Simulation summary

As1 Ca1 P1 Rb2 Sr1 (Pm), under uniaxial strain of +3% in the [100] direction, other dimensions fixed by HSE06 => calculated lowest direct bandgap 1.858 eV, hole conductivity effective mass (directional harmonic mean) 1.213 m₀, E_strain 3.253 meV per atom, uniaxial stress σ (positive in tension) 0.982 GPa
Hf3 O8 Zr1 (P-42m) by GW (G0W0@HSE06) => calculated lowest direct bandgap 6.647 eV
LiS (lithium persulfide) (P63/mmc), +4.5% (0001) biaxial strain, out-of-plane dimension fixed by HSE06 => calculated lowest direct bandgap 2.568 eV, hole conductivity effective mass (directional harmonic mean) 0.882 m₀, E_strain 19.14 meV per atom, mean in-plane stress σ∥ (positive = tensile) 3.881 GPa
Cs2 I6 Rb1 Tl3 (C2/m), biaxially strained by -2.4% in the (001) plane by HSE06 => calculated lowest direct bandgap 3.960 eV, E_strain 1.845 meV per atom, mean in-plane stress σ∥ (positive = tensile) -0.327 GPa